DFT results

Formula & Symmetry & Case & Theory & Remark & Frequency at which the cumulative κL reaches 50% of its total [THz] & Cutoff phonon mean free path for 50% accumulation of κ_lat [nm] \\
\hline
4H-SiC & - & Er atom occupying a C lattice site, 4H polytype, quasi-cubic (k) C site, charge +2, 1 unpaired electron, Er relaxed off the site, no free-carrier scattering, 1e20 defects/cm³, 300 K, relaxation-time approximation & PBEsol (partly with r2SCAN force constants) + T-matrix and Boltzmann transport & the same calculation in r2SCAN missed its lab check on dopants that give free carriers; the defect's scattering is probably a little low; leaves out scattering by the defect's spin or reorientation; from a small supercell, whose images affect the defect strongly & 4.3 & 67 \\
cubic boron monophosphide & - & Siᵢ center, defects of charge +2 at 1×10²⁰ cm⁻³, 300 K, single-mode relaxation time approximation, no scattering by free electrons or holes & HSE06 (partly with r2SCAN force constants) + T-matrix and Boltzmann transport & the same calculation in r2SCAN missed its lab check on dopants that give free carriers; from a small supercell, whose images affect the defect strongly; the force constants are rough & 3.2 & 1100 \\
c-boron monoarsenide & - & Fᵢ center, defects of charge -1 at 1×10²⁰ cm⁻³, 300 K, single-mode relaxation time approximation, no scattering by free electrons or holes & PBEsol (partly with r2SCAN force constants) + T-matrix and Boltzmann transport & the same calculation in r2SCAN missed its lab check on dopants that give free carriers & 4.5 & 260 \\
cubic carbon & Fd3̄m, #227 & La_C center, defects of charge +1 at 1×10²⁰ cm⁻³, 300 K, single-mode relaxation time approximation, no scattering by free electrons or holes & PBEsol (partly with r2SCAN force constants) + T-matrix and Boltzmann transport & the same calculation in r2SCAN missed its lab check on dopants that give free carriers; from a small supercell, whose images affect the defect strongly & 12 & 110 \\